Calculated properties

| formula | symmetry | method | density of states N(E) averaged over approximately EF ± 0.2 eV [states/eV per atom] |
|---|---|---|---|
| Sn₅C | P3m1 | r2SCAN+SOC | 0.235 |